MoRu₂Al in Fm-3m was studied in AM05, where its lowest optical phonon at the zone centre (negative if imaginary) equals 171.8 cm⁻¹.